CoSi2 (Fm-3m), free-standing 3.07 nm thick (111) film, 30 atomic layers, both faces Si-terminated and cut 0.77 Å above the next Co layer, with 8.2 N atoms/nm² adsorbed in an ordered layer on the top face by r²SCAN (remark: the adsorbed layer is unstable against desorbing as molecules) => DOS at E$_{F}$ per conductor atom 0.368 states/(eV atom)